Simulation summary

Calculations on InGa$_{5}$Bi$_{6}$ (space group C2/m, #12) with PBEsol (remark: doubtful) yield a density of states within about 0.4 eV of the Fermi level of 0.457 states/eV per atom.
Calculations on Hf$_{2}$ZrPt$_{3}$Al$_{3}$ (space group Amm2, #38) with HSE06 (remark: doubtful: the cells may differ in a second way, such as a distortion that only some of them made, so their differences needn't come from the stated change) yield a density of states within about 0.4 eV of the Fermi level of 0.482 states/eV per atom.
Calculations on Sb$_{\mathrm{Rh}}$ in TiRh$_{3}$ (space group Pm-3m, #221) (sublattice concentration 1/24) with rev-vdW-DF2 yield a density of states within about 0.4 eV of the Fermi level of 0.774 states/eV per atom.
With r2SCAN+rVV10, we obtain for Si substituting for Bi in GeBiTe3 (space group P21/m) (12.5% Si) a density of states within about 0.4 eV of the Fermi level of 0.459 states/eV per atom.
With LDA, we obtain for neutral Vac$_{\mathrm{Ti}}$ (site 2 of 2) in Ti$_{2}$VMo$_{5}$N$_{4}$ (space group Pmm2, #25) (calculated in a cell of 24 atoms) a density of states within about 0.4 eV of the Fermi level of 0.613 states/eV per atom.
Calculations on a neutral F vacancy (site 1 of 2) in Ba2AuTe2F2 (space group P-4m2) (28-atom supercell) with HSE12 yield a density of states within about 0.4 eV of the Fermi level of 0.350 states/eV per atom.
With r²SCAN, we obtain for As$_{\mathrm{Ge}}$ (6-fold site) in hafnium digermanide (HfGe$_{2}$) (space group C2/c, #15) (sublattice concentration 1/20) a density of states within about 0.4 eV of the Fermi level of 0.311 states/eV per atom.
With HSE06, we obtain for S substituting for P in MgNiP (space group P63/mmc) (1 in 8) a density of states within about 0.4 eV of the Fermi level of 0.356 states/eV per atom.
With PBEsol, we obtain for a neutral Al-on-Mg antisite in Mg3Y3CuZnAl (space group P-6) (27-atom cell) a density of states within about 0.4 eV of the Fermi level of 0.682 states/eV per atom.
With PBEsol, we obtain for YPtAu$_{2}$ (space group I-4m2, #119) a density of states within about 0.4 eV of the Fermi level of 0.314 states/eV per atom.
Calculations on neutral H$_{\mathrm{i}}$ in Sc$_{6}$ZnBi$_{2}$ (space group P-62m, #189) (calculated in a cell of 27 atoms) with HSE06 yield a density of states within about 0.4 eV of the Fermi level of 0.757 states/eV per atom.
Calculations on Mn$_{3}$FeB$_{3}$C (space group Pm, #6) with PBEsol yield a density of states within about 0.4 eV of the Fermi level of 0.618 states/eV per atom, a spin polarisation near the Fermi level of -19.17 %, a shear modulus (Hill average) of 156.8 GPa, a Young's modulus (Hill average) of 402.6 GPa, a highest zone-centre vibration of the computed cell of 826.5 cm⁻¹ and a largest spin moment on one atom of 1.638 μB.
With HSEsol, we obtain for a neutral Te self-interstitial in Mo3ReS6Te2 (space group Pmm2) (24-atom supercell) a density of states within about 0.4 eV of the Fermi level of 0.136 states/eV per atom.
Calculations on Li$_{\mathrm{Pd}}$ (next to 2 Au and 10 Pd) in Pd$_{7}$Au (space group Fm-3m, #225) (sublattice concentration 1/28) with HSE06 yield a density of states within about 0.4 eV of the Fermi level of 1.003 states/eV per atom.
Calculations on Pt$_{\mathrm{Cu}}$ in Au$_{3}$Cu$_{2}$ (space group I4/mmm, #139) (sublattice concentration 1/10) with LDA yield a density of states within about 0.4 eV of the Fermi level of 0.280 states/eV per atom.
With vdW-DF-C09, we obtain for F substituting for O in La5B2N4O2 (space group P-1) (1 in 4) a density of states within about 0.4 eV of the Fermi level of 0.264 states/eV per atom.
With r2SCAN+D3(BJ), we obtain for neutral S$_{\mathrm{i}}$ in ZrMo$_{3}$S$_{5}$Te$_{3}$ (space group P3m1, #156) (calculated in a cell of 36 atoms) a density of states within about 0.4 eV of the Fermi level of 0.213 states/eV per atom, a spin polarisation near the Fermi level of 8.40 % and a largest spin moment on one atom of 0.300 μB.
Calculations on In$_{\mathrm{Al}}$ in Co$_{2}$AlSi$_{2}$ (space group P-3m1, #164) (sublattice concentration 1/9) with optB88-vdW yield a density of states within about 0.4 eV of the Fermi level of 0.348 states/eV per atom.
Calculations on Al substituting for Fe in Fe2Si3 (space group P-3m1) (1 in 18) with HISS yield a density of states within about 0.4 eV of the Fermi level of 0.329 states/eV per atom.
With r2SCAN-L, we obtain for neutral V$_{\mathrm{S}}$ (next to 2 Hf and 1 Mo) in SnHf$_{2}$MoS$_{8}$ (space group C2/m, #12) (calculated in a cell of 24 atoms) a density of states within about 0.4 eV of the Fermi level of 0.352 states/eV per atom.
With MGGAC, we obtain for neutral V$_{\mathrm{Nb}}$ (next to 6 Se) in NbMoSSe$_{3}$ (space group Pmm2, #25) (calculated in a cell of 24 atoms) (remark: doubtful: the cell, or its vacuum, may be too small for this result) a density of states within about 0.4 eV of the Fermi level of 0.366 states/eV per atom.
With optPBE-vdW, we obtain for Ta$_{5}$Pd$_{2}$ (space group I4/mmm, #139) a density of states within about 0.4 eV of the Fermi level of 0.877 states/eV per atom.
Calculations on neutral Cu$_{\mathrm{i}}$ in Eu$_{2}$O$_{2}$S (space group P-3m1, #164) (calculated in a cell of 30 atoms) with r²SCAN yield a density of states within about 0.4 eV of the Fermi level of 0.679 states/eV per atom, a spin polarisation near the Fermi level of 97.74 %, a net spin moment of the cell of 73 μB and a largest spin moment on one atom of 6.143 μB.
With PBEsol, we obtain for Mg$_{\mathrm{Au}}$ in CuPd$_{6}$AuSn$_{4}$ (space group P-3m1, #164) (sublattice concentration 1/4) a density of states within about 0.4 eV of the Fermi level of 0.339 states/eV per atom.